Q: What does r2SCAN meta-GGA give for BrCsF2 (space group P6_3/mmc, no. 194)?
A: The conduction-band effective mass is 1.27 mₑ.

Q: What does r2SCAN meta-GGA give for Ag3Ta5 (space group C2/m, no. 12)?
A: The computed band gap is 0.00 eV.